Calculated properties

ordered Hf1.5Zr0.5O (space group Imma)
functional: r²SCAN
volume: 15.6 Å³/atom

Cr3Si-type PtTa3
functional: mBEEF
volume: 16.6 Å³/atom

CaMgS2 (space group Cmcm), (001) surface, 13.7 Å film
functional: rSCAN
calculated smallest direct gap: 3.675 eV

Sn2Pt2S5Se3 (space group Pm), neutral Sn vacancy (next to 5 S and 1 Se), 24-atom cell
functional: B3PW91
remark: doubtful
calculated widest gap near the Fermi level: 0.768 eV

BaSr4Zn (space group P4/mmm), Al substituting for Zn, 1 in 4
functional: r²SCAN
lattice constant a: 4.074 Å
lattice constant c: 17.51 Å
mean distance from the doped site to its 8 nearest neighbours: 3.432 Å
change in volume per atom: 0.730 %

litharge (PbO), silver atom occupying a lead lattice site, 12.5% Ag substitution
functional: r²SCAN
net spin moment of the cell: 1 μB
largest spin moment on one atom: 0.403 μB

ZrHf3Mg3(0001) slab (space group P6_3/m), d_slab = 4.9 Å
functional: GGA-PBEsol
surface energy: 1.28 J/m2

HfPbO3 (space group Ima2), neutral lead vacancy, 30-atom cell, chemical potentials of the pure elements
functional: GGA-PBEsol
formation energy: 3.82 eV